Calculated properties

NbO10Sb2Ta in P1, triclinic by DFT-PBE -> energy of mixing from NbSbO5 and TaSbO5 in the Cc structure 0.267 meV/atom